Simulation summary

Hf3N [R-3c] was studied in PET-MAD-S 1.6 (machine-learned potential), where its volume equals 17 Å³ per atom.
Within r2SCAN, Ta2SiP [P4mm] is found to have a volume of 16 Å³ per atom.
Within PBEsol, Mg4Se3Te [Cm] (+0.5% uniaxial strain along [010]) is found to have a theoretical band gap of 2.0 eV.
Cs2NaAlBr6 [Fm-3m] was studied in TM, where its formation energy equals -1.7 eV per atom.
HgP2 [P63/mmc] (at 8 GPa) was studied in HSE06+D3(BJ) (remark: doubtful: it relaxed to a cell whose proportions differ from the given one's by over 8%), where its lowest optical phonon at the zone centre (negative if imaginary) equals 28.70 cm⁻¹.
Within optPBE-vdW, ordered Hf0.25Ti0.75Sn2 [P422] (remark: doubtful: the cell and its end members may not have kept one structure) is found to have an energy of mixing from HfSn2 and TiSn2 in the I4/mcm structure of 2.943 meV/atom.
Na6OTe2 [P-3m1] was studied in PBEsol, where its theoretical band gap equals 1.4 eV.
Within r2SCAN+rVV10, BaMoF6 [R-3m] is found to have a formation energy of -3.3 eV per atom.